Crystal	Space group	Functional	Result
Nb<sub>3</sub>TaSe<sub>8</sub>	Pm	r2SCAN+rVV10	5d-projected electron count per Ta site in the occupied bands 3.8; 4d-projected electron count per Nb site in the occupied bands 4.1; 4p-projected electron count per Se site in the occupied bands 4.3; mean energy of the filled selenium 4p states measured from the valence band edge -2.79 eV
PtPd<sub>4</sub>Ti	C2/m	r²SCAN	3d-projected electron count per Ti site in the occupied bands 2.6; DOS-weighted average of E − E<sub>F</sub> over occupied Ti 3d states -2.68 eV; 4d-projected electron count per Pd site in the occupied bands 9.3; DOS-weighted average of E − E<sub>F</sub> over occupied Pd 4d states -3.13 eV; 5d-projected electron count per Pt site in the occupied bands 9.0; DOS-weighted average of E − E<sub>F</sub> over occupied Pt 5d states -3.41 eV
CuNi<sub>2</sub>Ca<sub>4</sub>C<sub>5</sub>	C2/m	r²SCAN	3d-projected electron count per Ni site in the occupied bands 8.8; DOS-weighted average of E − E<sub>F</sub> over occupied Ni 3d states -2.40 eV; 3d-projected electron count per Cu site in the occupied bands 9.6; DOS-weighted average of E − E<sub>F</sub> over occupied Cu 3d states -3.44 eV; 2p-projected electron count per C site in the occupied bands 3.6; DOS-weighted average of E − E<sub>F</sub> over occupied C 2p states -4.92 eV
VRhAs	Pnma	r²SCAN	4p-projected electron count per As site in the occupied bands 3.7; mean energy of the filled arsenic 4p states measured from the valence band edge -5.07 eV
VTlCs<sub>2</sub>I<sub>6</sub>	C2/m	r2SCAN+U+rVV10	5p-projected electron count per Cs site in the occupied bands 6.0; mean energy of the filled cesium 5p states measured from the valence band edge -7.51 eV; 6s-projected electron count per Tl site in the occupied bands 1.9; mean energy of the filled thallium 6s states measured from the valence band edge -3.89 eV; 6p-projected electron count per Tl site in the occupied bands 1.1; 3d-projected electron count per V site in the occupied bands 3.5
InFe<sub>2</sub>CuSe<sub>4</sub>	I-42m	r²SCAN	5p-projected electron count per In site in the occupied bands 1.6; 4p-projected electron count per Se site in the occupied bands 4.8; mean energy of the filled selenium 4p states measured from the valence band edge -3.84 eV
Sn<sub>2</sub>AlGaSr<sub>3</sub>	Imm2	r²SCAN	4s-projected electron count per Ga site in the occupied bands 1.2; DOS-weighted average of E − E<sub>F</sub> over occupied Ga 4s states -6.80 eV; 4p-projected electron count per Ga site in the occupied bands 2.7; DOS-weighted average of E − E<sub>F</sub> over occupied Ga 4p states -2.50 eV; 3p-projected electron count per Al site in the occupied bands 2.5; DOS-weighted average of E − E<sub>F</sub> over occupied Al 3p states -2.68 eV
MgNiAl4	Cmcm	r²SCAN	3d-projected electron count per Ni site in the occupied bands 9.0; DOS-weighted average of E − E<sub>F</sub> over occupied Ni 3d states -2.55 eV; 3p-projected electron count per Al site in the occupied bands 2.4; DOS-weighted average of E − E<sub>F</sub> over occupied Al 3p states -3.77 eV